LAK on r2SCAN geometries predicts that an O atom (bonded to 1 In, 1 Ga and 1 Zn; 3.44 Å from the defect) at interstitial H (charge -1; as H on metal; nearest metals In at 1.8 Å, Ga at 1.9 Å, Zn at 3.3 Å, In at 3.4 Å and In at 3.4 Å) in In-Ga-Zn oxide (amorphous, 2:2:1 metal atomic ratio) (remark: such values missed their lab check; a learned potential made the glass; usually not the lowest form at this charge; includes a lasting rearrangement of the glass) has a C_Q (e²qQ/h) of ¹⁷O of 4.94 MHz. TASK on r2SCAN geometries gives SiGe (F-43m) with C on 3.7% of the Si sites (8.7×10²⁰ cm⁻³) (ordered alloy, periodic array of neutral dopants, at the undoped r2SCAN lattice, no spin-orbit coupling) (remark: not checked against measurements) a valence-band shift ΔEv relative to the undoped crystal, aligned at the host cores of -0.004 eV, a spectral weight PKm(k) of the valence band edge state of 97 %, a fraction of the valence band edge state on carbon of 1.4 %, an EC(doped) − EC(undoped) with the host cores aligned of 0.019 eV, an unfolded spectral weight of the conduction band minimum of 81 % and a C share of the CB edge of 5.6 %.